Calculated properties

TaV₃O₆ [R3], gap: HSE06, wavelength: 204, period: 106, width: 32, height: 158; Meep, on r2SCAN+U with the gap of HSE06; wire-grid extinction ratio at 204 nm 18.9 dB; wire-grid transmittance at 204 nm 31 %